Calculated properties

HSE06 run on CuAt [F-43m] finished: calculated smallest direct gap = 1.318 eV
PBEsol run on Li2O [Pnma], -1.2% biaxial strain in the (001) plane finished: calculated smallest direct gap = 5.793 eV
r2SCAN run on MgCdZn2S4 [#8], (001) in-plane biaxial strain of +2.4% finished: calculated smallest direct gap = 2.368 eV
PBEsol run on Al2ZrO5 [Cmcm], -1% biaxial strain in the (001) plane finished: calculated smallest direct gap = 4.978 eV